Calculated properties

At the PBEsol on HSE06 geometries level, a carbon–lanthanum defect pair (CO–LaHf) in baddeleyite-type HfO2 (charge -2, spin 1/2, on the O site with 4 Hf at a mean 2.20 Å, about C1 symmetry, nucleus: O with 3 Hf at 2.04 to 2.17 Å, 2.85 Å from the atom with the most spin) shows a ¹⁷O Fermi contact term of -10.3 MHz, an A_dip(¹⁷O) (A∥ = A_iso + 2A_dip) of -5.03 MHz, an electric quadrupole interaction constant eQV_zz/h of O-17 of -0.62 MHz and a net spin within the atom's Voronoi cell of 0.036 electrons.